compound & symmetry & case & functional & remark & result \\
\hline
low-density amorphous SiO2 & - & one triplet O2 molecule, guest in the most stable position of one cell, its centre 3.14 Å from the nearest atom of the empty glass, nearest guest–host pair O–O at 3.15 Å & rev-vdW-DF2 on r²SCAN+rVV10 geometries & not checked against measurements; the glass is a bond-switching model; the search can miss sites where the gas takes an electron or reacts & solution energy (from the free gas, negative if bound) -0.21 eV \\
amorphous W2N with one added Pt atom & - & relaxation started from the biggest holes in the network, averaged over sites & RPBE on r²SCAN geometries & not checked against measurements; a learned potential made the glass & solution energy (against bulk Pt) 0.21 eV \\
cubic tungsten mononitride & Pm-3m & one F atom captured by the W monovacancy, F coordinated to 3 W, host N in off-lattice positions, vacancy formation energy included, F referenced to F2 gas and removed W to elemental W & r²SCAN+rVV10 on rescaled r²SCAN geometries & not checked against measurements & solution energy (without zero-point energy) -0.35 eV; solution energy (with zero-point energy from r2SCAN) -0.32 eV \\
orthorhombic titanium disilicide & Fddd & Nb_Si, chemical potentials bounded by the elemental phases or spontaneous vacancy formation, competing compounds not considered & PBEsol on r²SCAN geometries & not checked against measurements & solution energy (Ti-rich, Nb from bulk Nb) 0.72 eV; solution energy (Si-rich, Nb from bulk Nb) 1.73 eV \\
cubic iridium & Fm-3m & I–vacancy complex, I coordination: 12 Ir, incl. E_f(vacancy), I source: HI, H2 released & DFT (r2SCAN) & not checked against measurements & solution energy (without zero-point energy) 4.92 eV; solution energy (with zero-point energy) 4.93 eV \\
orthorhombic dimolybdenum carbide & Pbcn & one H atom captured by the Mo monovacancy, H coordinated by 3 Mo and 1 C, vacancy formation energy included, H referenced to H2 gas and removed Mo to elemental Mo & RPBE on rescaled r²SCAN geometries & not checked against measurements & solution energy (without zero-point energy) 2.44 eV; solution energy (with zero-point energy from r2SCAN) 2.49 eV \\
cubic titanium mononitride & Fm-3m & Pd_Ti & RPBE on r²SCAN geometries & not checked against measurements & solution energy (against bulk Pd and bulk Ti) 5.81 eV \\
Si27C18O45H54 supercell representing low-k OSG (SiCOH) with 2 terminal methyls per 3 Si & - & one NO molecule, most stable site in a single supercell, center 2.6 Å from the nearest unperturbed host atom, shortest guest–host distance d(O–H) = 2.54 Å & r²SCAN+rVV10 & not checked against measurements; the glass is a bond-switching model; the search can miss sites where the gas takes an electron or reacts & solution energy (from the free gas, negative if bound) -0.26 eV; zero-point correction to the solution energy 0.03 eV \\
amorphous SiO2 with one added Ir atom & - & in charge state -1, EF = (E_VBM + E_CBM)/2, averaged over the most favourable site per cell & DFT (r2SCAN) & not checked against measurements; a learned potential made the glass & solution energy (against bulk Ir) 5.87 eV; solution energy (against a free Ir atom) -1.23 eV \\
amorphous TaN with one added Rh atom & - & relaxation started from the biggest holes in the network, averaged over sites & PBEsol on r²SCAN geometries & not checked against measurements; a learned potential made the glass & solution energy (against bulk Rh) 0.18 eV \\
tetragonal dititanium nitride & P42/mnm & O_i, lowest-energy site, O coordinated by 6 Ti and 2 N, O from H2O with H2 as by-product & r²SCAN+rVV10 on rescaled r²SCAN geometries & not checked against measurements & solution energy (without zero-point energy) -1.98 eV; solution energy (with zero-point energy from r2SCAN) -2.20 eV \\
H-containing amorphous SiBCN (8 at.% H, simulated as Si28B24N54C8H10) & - & one NH3 molecule, most stable site in a single supercell, center 1.83 Å from the nearest unperturbed host atom, shortest guest–host distance d(N–Si) = 1.88 Å & rev-vdW-DF2 on r²SCAN+rVV10 geometries & not checked against measurements; the glass is a bond-switching model; bonds of the glass change; for the intact gas, which may also react with the glass; counted from a lower form of the glass & solution energy (from the free gas, negative if bound) -2.36 eV \\
tetragonal Ta4N5 & I4/m & Si_N, lowest of the nonequivalent sites, elemental-reference or zero-vacancy-energy bounds for the rich limits, equilibrium with other compounds disregarded & PBEsol on r²SCAN geometries & not checked against measurements & solution energy (Ta-rich, Si from bulk Si) 2.61 eV; solution energy (N-rich, Si from bulk Si) 4.88 eV \\
interstitial Cu in low-density vitreous SiO2 & - & in charge state +1, EF = (E_VBM + E_CBM)/2, averaged over the most favourable site per cell & PBEsol on r²SCAN geometries & not checked against measurements; the glass is a bond-switching model & solution energy (against bulk Cu) 2.27 eV; solution energy (against a free Cu atom) -1.81 eV \\
hexagonal niobium mononitride & P-6m2 & Si_N, chemical potentials bounded by the elemental phases or spontaneous vacancy formation, competing compounds not considered & DFT (r2SCAN) & not checked against measurements & solution energy (Nb-rich, Si from bulk Si) 3.22 eV; solution energy (N-rich, Si from bulk Si) 5.88 eV \\
glassy Si3N4 & - & one H2 molecule, most stable site in a single supercell, center 2.39 Å from the nearest unperturbed host atom, shortest guest–host distance d(H–N) = 2.24 Å & rev-vdW-DF2 on r²SCAN+rVV10 geometries & not checked against measurements; a learned potential made the glass; for the intact gas, which may also react with the glass & solution energy (from the free gas, negative if bound) 0.38 eV \\
glassy HfAl2O5 & - & one H2O molecule, most stable site in a single supercell, center 2.1 Å from the nearest unperturbed host atom, shortest guest–host distance d(H–O) = 1.38 Å & rev-vdW-DF2 on r²SCAN+rVV10 geometries & not checked against measurements; a learned potential made the glass; bonds of the glass change; for the intact gas, which may also react with the glass & solution energy (from the free gas, negative if bound) -0.16 eV \\
cubic trimolybdenum silicide & Pm-3n & F_i, lowest-energy site, F coordinated by 1 Si and 3 Mo, F from HF with H2 as by-product & DFT (r2SCAN) & not checked against measurements & solution energy (without zero-point energy) 4.79 eV; solution energy (with zero-point energy) 4.75 eV \\
OSG (SiCOH) with one methyl group per Si atom (modeled as Si22C22O33H66) & - & one HCl molecule, most stable site in a single supercell, center 1.41 Å from the nearest unperturbed host atom, shortest guest–host distance d(H–O) = 1.78 Å & PBE0-D3(BJ) on r²SCAN+rVV10 geometries & not checked against measurements; the glass is a bond-switching model & solution energy (from the free gas, negative if bound) -0.43 eV \\
RuAl & Pm-3m & He trapped at a vacancy of Al, He next to 7 Al and 7 Ru, one Ru atom moved from its own site to a site of Al, including the vacancy's formation, He taken from He gas, removed Al referred to the pure element & DFT (r2SCAN) & not checked against measurements & solution energy (without zero-point energy) 5.54 eV; solution energy (with zero-point energy) 5.62 eV \\
cubic scandium trialuminide & Pm-3m & Ge_Sc & DFT (r2SCAN) & not checked against measurements & solution energy (against bulk Ge and bulk Sc) 3.53 eV \\
trigonal tungsten semicarbide & P-31m & Si_i & PBEsol on r²SCAN geometries & not checked against measurements & solution energy (against bulk Si) 3.87 eV \\
one additional Mg atom in a densified amorphous SiO2 network & - & in charge state +1, EF = (E_VBM + E_CBM)/2, averaged over the most favourable site per cell & DFT (r2SCAN) & not checked against measurements; the glass is a bond-switching model; charge or spin leaves the guest in some cells & solution energy (against bulk Mg) 0.53 eV; solution energy (against a free Mg atom) -1.18 eV \\
single Ru impurity in phosphosilicate glass at 1 P : 8 Si & - & in charge state +2, EF = (E_VBM + E_CBM)/2, averaged over the most favourable site per cell & HSE06 on r²SCAN geometries & not checked against measurements; the glass is a bond-switching model & solution energy (against a free Ru atom) -0.85 eV \\
orthorhombic nickel monosilicide & Pnma & Cu_Si, chemical potentials bounded by the elemental phases or spontaneous vacancy formation, competing compounds not considered & PBEsol on r²SCAN geometries & not checked against measurements & solution energy (Ni-rich, Cu from bulk Cu) 0.10 eV; solution energy (Si-rich, Cu from bulk Cu) 1.28 eV \\
phosphosilicate glass (PSG) with P:Si = 1:8 (Si32P4O74 model) & - & one CO2 molecule, most stable site in a single supercell, center 2.78 Å from the nearest unperturbed host atom, shortest guest–host distance d(C–O) = 2.82 Å & rev-vdW-DF2 on r²SCAN+rVV10 geometries & not checked against measurements; the glass is a bond-switching model & solution energy (from the free gas, negative if bound) -0.41 eV \\
cubic copper & Fm-3m & Cl_i, most stable position, Cl coordination: 6 Cu, Cl source: Cl2(g) & DFT (r2SCAN) & not checked against measurements; the small cell strains the interstitial, raising its energy & solution energy (without zero-point energy) 4.06 eV; solution energy (with zero-point energy) 4.09 eV \\
Si36O75H6 model of amorphous SiO2 with a 1:6 OH-to-Si ratio & - & one CO2 molecule, most stable site in a single supercell, center 2.85 Å from the nearest unperturbed host atom, shortest guest–host distance d(O–H) = 1.96 Å & PBE0-D3(BJ) on r²SCAN+rVV10 geometries & not checked against measurements; the glass is a bond-switching model & solution energy (from the free gas, negative if bound) -0.42 eV \\
glassy Ta2O5 & - & one Ar atom, most stable site in a single supercell, center 2.82 Å from the nearest unperturbed host atom, shortest guest–host distance d(Ar–O) = 2.92 Å & r²SCAN+rVV10 & not checked against measurements; a learned potential made the glass & solution energy (from the free gas, negative if bound) -0.03 eV; zero-point correction to the solution energy 0.02 eV \\
hexagonal pentatitanium trisilicide & P63/mcm & Pt_Ti, energetically preferred site among the inequivalent ones & PBEsol on r²SCAN geometries & not checked against measurements; a lower electronic state may exist & solution energy (against bulk Pt and bulk Ti) 0.33 eV \\
hexagonal zirconium & P63/mmc & Ni_i & PBEsol on r²SCAN geometries & not checked against measurements & solution energy (against bulk Ni) 0.66 eV \\
hydrogenated a-SiCN containing 21 atom % H (Si46N32C26H28 supercell) & - & one Kr atom, most stable site in a single supercell, center 2.54 Å from the nearest unperturbed host atom, shortest guest–host distance d(Kr–H) = 2.60 Å & PBE0-D3(BJ) on r²SCAN+rVV10 geometries & not checked against measurements; the glass is a bond-switching model & solution energy (from the free gas, negative if bound) -0.35 eV \\